B2 ScCu in Pm-3m, averaged over orientations, single crystal with fully diffuse surfaces by RPBE + a Boltzmann size-effect model (remark: not checked against measurements; its bulk resistivity comes from a calculation that missed its lab check) → resistivity at 295 K for a film thickness of 5 nm 29.5 μΩ-cm, resistivity at 295 K for a film thickness of 10 nm 24.1 μΩ-cm, resistivity at 295 K for a film thickness of 20 nm 21.5 μΩ-cm, resistivity at 295 K for a film thickness of 50 nm 20.1 μΩ-cm
amorphous In-Zn mixed oxide with a molar In-to-Zn ratio of 1:1, O atom (bonded to 1 In and 2 Zn at 1.92 to 2.05 Å), quenched structure 2, no defects by r²SCAN with semicore states (remark: such values missed their lab check; a learned potential made the glass) → ¹⁷O quadrupole coupling C_Q (eQV_zz/h) 5.75 MHz
SnO$_2$ (P42/mnm) heavily doped with P to 1.1×10²¹ cm⁻³ (4.17% substitution of Sn), regularly spaced neutral dopants, constrained to the pristine r2SCAN cell, no SO coupling by DFT-r2SCAN (remark: not checked against measurements) → ratio of free-electron concentration to dopant concentration 1
wurtzite-structure (B4) CoO(0001) with 5.7 bridging OH per nm², standing in for the native oxide of cobalt, reaction [C4H9S]* + MoCl5 → Cl* + [C4H9S]MoCl4 at a full inhibitor layer of butanethiol (bound by BuSH + OH* → C4H9S* + H2O; 5.7 per nm²), less one molecule per cell,, 1.40 nm² supercell, gas pressure 10 Pa by transition-state theory on r²SCAN+rVV10 (remark: not checked against measurements; from a constrained structure, not a true saddle; in the adsorbed product the ligand only bridges to the surface; its electronic state is in doubt; other bonds change too; the adsorbed precursor is ionized, so this holds only at about one per cell; the top may be a constrained point on the way into the layer; with estimated vibrations) → log10(r$_{net}$ / s⁻¹) per site at 250 °C, competing reactions neglected -1.0, log10(r$_{net}$ / s⁻¹) per site at 400 °C, competing reactions neglected -0.8, log10(r$_{net}$ / s⁻¹) per site at 550 °C, competing reactions neglected -0.7
a-SiN:H with 20 at.% H (Si$_{44}$N$_{62}$H$_{26}$ model), one Kr atom, most favorable site in one cell, center to nearest glass atom 2.15 Å before insertion, shortest contact after insertion 2.34 Å for Kr–H, no thermal motion by r²SCAN+rVV10 (remark: the glass is a bond-switching model) → Bader atomic charge Q(Kr) 0.00 e, greatest distance moved by any atom of the glass 0.37 angstrom, ΔE$_{strain}$ of the amorphous host 0.27 eV
low-density amorphous InGaZnO$_4$ (5.53 g/cm³), O atom (bonded to 4 In; 3.03 Å from the defect) at an O vacancy (charge 0; the missing O was bonded to 2 In and 1 Ga; nearest metals Ga at 1.8 Å, In at 1.8 Å, In at 2.7 Å, Ga at 2.9 Å and Zn at 3.3 Å) by DFT-r2SCAN (remark: not checked against measurements; a learned potential made the glass; with the core hole its sign may differ) → ΔE$_B$(O 1s, initial state) with respect to the pristine-film O average -0.10 eV, initial-state chemical shift of the O 1s XPS binding energy from the same atom's defect-free value 0.12 eV
Pca2_1 HfO$_2$ (001) slab in vacuum (8 cation layers), polar c axis, 26 Å² surface cell with 2 H$_2$O adsorbed per face and 1 H⁺ moved from the P+ face to the P− face by r²SCAN+rVV10 (remark: not checked against measurements; sensitive to the arrangement of H; the k-mesh can miss a band edge) → ionization potential E$_{vac}$ − E$_{VBM}$ at the positively polarized surface 6.03 eV, ionization energy of the negative polar surface 5.11 eV, EA (positive polar face) 1.56 eV, electron affinity χ of the negatively poled surface 0.64 eV, calculated E$_{gap}$ (counting any surface states) 4.48 eV
gas-phase dissociation AlF3(PMe3)⁻ (in loosely held pieces) → AlF2(PMe3) + F⁻ by ωB97M-V//ωB97X-D3(BJ) (remark: not checked against measurements; the ion is at best metastable; a dipole-bound anion wouldn't show in this basis) → 0 K dissociation energy 3.46 eV